Simulation summary

At the GGA-PBEsol level, Ca₆ZrS₈ [Fm3̄m] shows a C44 of 30.09 GPa, a ν (Hill average) of 0.227, a v_L (polycrystal) of 6.076 km s⁻¹, a transverse sound velocity v_t of the polycrystalline aggregate of 3.610 km s⁻¹ and an elastic Debye temperature θ_D of 416.6 K.
At the HSE06 level, Pb₃ZnS₂Se₂ [R3m] shows a computed band-gap energy of 1.05 eV.
At the SevenNet-l3i5 (machine-learned potential) level, ordered Ba₀.₅Sr₀.₅I₂ [R3̄m] shows a V/N of 46.4 Å³/atom.
At the GGA-PBEsol level, ZrCu₄Ga [F4̄3m] shows a V/N of 13.5 Å³/atom.
At the r²SCAN level, Cu₂SnTe₃ [Imm2] (at 4.5 GPa) (remark: without LO-TO splitting) shows a highest Γ-point phonon frequency of 207 cm^-1.
According to TM, Zn₃Al [I4/mmm] has a V/N of 14.5 Å³/atom.
At the HSE06 level, CsAsS₂ [R3̄m] shows a V/N of 25.6 Å³/atom.
At the WC level, In5AlAs3Bi3 [P3m1] (remark: doubtful: it includes the strain energy of another functional's geometry) shows a formation energy from the elements of -0.04 eV per atom.
According to DD-RSH-CAM, SrPb5Te6 [C2/m] (+4.5% biaxial strain in the (010) plane) has a computed band-gap energy of 1.35 eV.
Experiment gives unstrained HfO2 (phase not stated) a smallest direct gap of 5.9 eV. According to LDA, HfO2 [Pca21] (-1% biaxial strain in the (100) plane) has a computed E_g^dir of 4.552 eV.
According to r²SCAN, Zr₃Al [P6₃/mmc] has a minimum optical phonon frequency ω_min at the Γ point (imaginary modes negative) of 96.81 cm^-1.
According to HSE06, Sr2SSe [P4/mmm] (-0.75% biaxial strain in the (110) plane) has a computed E_g^dir of 3.227 eV.